PET-OMAD-S (machine-learned potential) run on Mg2ZnPAs in P3m1 finished: V/N = 18.9 Å3/atom